Computed values

CoAg2Cu [Pmm2], under biaxial strain of +3% in the (001) plane, other dimensions fixed by GGA-PBEsol (remark: doubtful) → mean Fermi velocity 2.549 10⁵ m/s, energy relative to the unstrained cell 23.18 meV/atom
FePt2Ni [P4/mmm], biaxial ε∥ = +1%, (110) plane by GGA-PBE (remark: doubtful) → mean Fermi velocity 3.202 10⁵ m/s
CoFe [Pm-3m] by BLYP (remark: doubtful) → mean Fermi velocity 3.415 10⁵ m/s
In2NP [P-6m2] by PBE+D3(BJ) → mean Fermi velocity 2.282 10⁵ m/s